DFT results

Q: What does r2SCAN+rVV10 give for P at the Mo(110)/bilayer graphene coincidence interface (solute at the most open Mo position (substitutional), 1.12 nm² per solute, 16:22 matched surface cells, 6.2° in-plane twist, -0.1% and -2.6% strain on graphene) (remark: not checked against measurements; an idealized interface, with no sites tried inside the graphene)?
A: The solute segregation energy, referenced to a substitutional site in bulk Mo (negative values favour segregation) is -1.96 eV.

Q: What does PBEsol on r2SCAN geometries give for interstitial Rh in trigonal W$_{2}$C (ditungsten carbide) (space group #162) (remark: not checked against measurements)?
A: The heat of solution of Rh from bulk rhodium is 4.02 eV.

Q: What does DFT-HSE06 give for La at the Hf position in orthorhombic HfO$_{2}$ (hafnium oxide) (space group #29) (charge +1, spin 1, about C1 symmetry, nucleus: O with 1 O at 2.08 Å and 4 Hf at 2.20 to 2.30 Å, 6.36 Å from the atom with the most spin) (remark: a lower, rearranged state exists; the defect's images may have set the spin's place; the electron may be partly the host's own)?
A: The a$_{iso}$(¹⁷O) is -34.6 MHz, the axial component of the ¹⁷O hyperfine tensor, (A∥ − A$_{iso}$)/2 is -31.7 MHz, the ¹⁷O quadrupole coupling constant is -6.15 MHz, the η$_{Q}$ is 0.25, the spin-up minus spin-down electron count in the atom's Voronoi cell is 0.385 electrons and the s-orbital spin population in the atom's PAW sphere is 0.011 electrons.

Task: estimate the r2SCAN+rVV10 result for wurtzite Al0.75Sc0.25N with O on 6.25% of the anion sites and compensating vacancies on 2.08% of the cation sites ((0001) film at -1% biaxial strain, one quasi-random Al35Sc12N45O3 cell, lowest unconstrained path found for polarization reversal in 48 formula units).
Answer: transition-state volume per cation 22.49 Å^3, transition-state c/a ratio 1.602 and computed band gap (at the transition state) 3.73 eV

Task: estimate the r2SCAN+rVV10 result for the band of the rock of AsH2 bonded to Si (one mode per cell) at the reacting site after the step AsH3(g) → AsH2* + H* (at the two atoms of one dimer (bare Si and bare Si)) on clean Si0.75Ge0.25(001)-2×1 (2.4 nm² cell) (remark: the product may have lower forms).
Answer: vibrational frequency in the harmonic approximation 635 cm-1 and harmonic frequency of the deuterated isotopologue (D replacing H) 466 cm-1

Task: estimate the BEEF-vdW on rev-vdW-DF2 geometries result for an ordered monolayer of the thiol C10H5F17S (R-SH → RS* + ½ H2, R = 1H,1H,2H,2H-perfluorodecyl) on pristine (111) facet of Pt (coverage 3 molecules nm⁻², 1 per surface cell) (remark: not checked against measurements).
Answer: reaction energy per molecule relative to the uncoated surface and gas-phase molecules (negative = favorable) -1.78 eV and substrate workfunction (WF) before SAM deposition 5.92 eV

Task: estimate the DD-PBE0 on r2SCAN geometries result for an extra W atom in amorphous SiO2 of ordinary density, built by bond switching (charge 0, mean over cells' lowest sites) (remark: not checked against measurements; the glass is a bond-switching model; this method may prefer other sites).
Answer: insertion energy relative to an isolated W atom -0.82 eV

Task: estimate the DFT-HSE06 result for As at the O position in α-alumina (net magnetization 1 μB (q = +4), 0 μB (q = +3)) (remark: it has rearranged away from the named sites; an unsure charge correction).
Answer: ΔQ (+4/+3) 2.28 amu^½ Å and maximum displacement of any atom between the q = +4 and q = +3 geometries 0.29 Å

Task: estimate the DFT-r2SCAN result for interstitial H in hexagonal NbB$_{2}$ (niobium diboride) (space group #191) (most stable position, H coordination: 1 B) (remark: the real crystal is probably full of vacancies, unlike this ideal one; rough, from a coarse k-mesh).
Answer: V$_{rel}$ 2.7 Å^3

Task: estimate the r2SCAN on HSE06 geometries result for the complex formed by Fe at the Ga position and interstitial Li in α-gallium nitride (charge +1, spin 5/2, about Cs symmetry, nucleus: Ga with 4 N at 1.94 to 1.95 Å, 3.19 Å from the atom with the most spin) (remark: the isotropic part lacks core polarization; in a test radical the isotropic part was over 25% off the all-electron value).
Answer: Fermi contact term for ⁶⁹Ga 5.86 MHz and anisotropic part (A∥ − a$_{iso}$)/2 of the ⁶⁹Ga hyperfine interaction 1.17 MHz

Task: estimate the DFT-PBEsol result for diffusion of the pair of substitutional Cu and a vacancy on Si sites along the Σ11 (113)[1-10] symmetric tilt grain boundary in fluorite NiSi2 (remark: not checked against measurements).
Answer: activation energy for migration along [1$\bar{1}$0] 1.23 eV, activation energy for migration along [33$\bar{2}$] 1.86 eV, migration barrier along the easiest direction, referenced to bulk -0.34 eV and migration barrier in the easiest direction minus the bulk's, plus the segregation energy -0.12 eV

Q: What does LAK on r2SCAN geometries give for an O atom (bonded to 1 In and 3 Zn; 2.62 Å from the defect) at an O vacancy holding one H (charge +1; as H on metal; the missing O was bonded to 4 Zn; nearest metals Zn at 1.8 Å, Zn at 1.8 Å, Zn at 2.0 Å, Zn at 2.4 Å and Zn at 3.1 Å) in indium zinc oxide (amorphous, 1 In per 2 Zn) (remark: such values missed their lab check; a learned potential made the glass)?
A: The ¹⁷O quadrupole coupling constant (C_Q) is -3.11 MHz.

Task: estimate the DFT (LDA) result for a bilayer of HfSSe (Se-Hf-S from the bottom) on GaSe midway between AbbA BcA and AbbA CaB stacking (stacking notation starts at the bottom, capitals mark anions, common in-plane lattice imposed on the layers) (remark: not checked against measurements).
Answer: stacking energy relative to AbbA BcA 22.79 meV per unit cell, perpendicular distance between facing atomic planes of neighbouring layers 3.146 Å and change in electrostatic potential from the bottom vacuum to the top vacuum -4.1 mV

Task: estimate the HSE06 on r2SCAN geometries result for Ti on Ga's site at the Ga core of the 30° Shockley partial in GaAs (space group F-43m) (Burgers vector 1/6⟨112⟩, line along ⟨110⟩, glide plane (111), core structure: glide set, with its core atoms paired along the line, one defect per 16.0 Å of line) (remark: the same calculation in r2SCAN missed its lab check in Si).
Answer: defect–dislocation binding energy for q = 0, positive for attraction 0.41 eV and defect–dislocation binding energy for q = +1, positive for attraction 0.54 eV

Task: estimate the DD-PBE0 on HSE06 geometries result for the complex formed by vanadium at the Si position and interstitial F in 4H-silicon carbide (4H polytype, charge -1, spin 1/2, on the hexagonal site of Si, about Cs symmetry, nucleus: Si with 4 C at 1.85 to 1.90 Å, 3.1 Å from the atom with the most spin, mean of 2 alike) (remark: a mean over unlike nuclei or directions).
Answer: spin-up minus spin-down electron count in the atom's Voronoi cell 0.009 electrons

Q: What does RPBE//rev-vdW-DF2 give for the decomposition of Ti(CH$_{3}$)Cl$_{3}$* into Ti(CH$_{2}$)Cl$_{3}$* and H* over Si-terminated C54 TiSi$_{2}$(111) with N(CH$_{3}$)$_{2}$ preadsorbed at 3.7 × 10¹⁴ cm⁻² (in-plane cell area 1.36 nm²) (remark: the barrier may be far too high, as the path may not begin at the reactant's lowest pose)?
A: The reaction barrier measured from the adsorbed reactant is 2.74 eV and the apparent activation energy relative to the gas-phase reactant is 2.80 eV.